Calculated properties

crystal & symmetry & system & method & density of states within about 0.4 eV of the Fermi energy [states/eV per atom] \\
\hline
Nb5Si3 (pentaniobium trisilicide) & P6_3/mcm & neutral H interstitial, 32-atom cell & PBE & 0.655 \\
TaW7N8 & Pm & Bi substituting for W (site 1 of 7), 1 in 14 & r²SCAN+D3(BJ)-ATM & 0.312 \\